First-principles data

InGa3Al2P6 (P3m1, #156), silicon-on-gallium substitution (site 2 of 3), 16.7% Si
functional: DFT (PBE)
lattice parameter along the a axis: 3.948 Å
c: 19.22 Å
⟨d_NN⟩ (dopant site, 4-fold coordination): 2.331 Å
ΔV/V (per-atom volumes): -0.517 %

PtPdAu2 (P2/m)
functional: DFT (PBE)
lattice parameter along the a axis: 4.957 Å
unit cell dimension b: 2.866 Å
c: 4.962 Å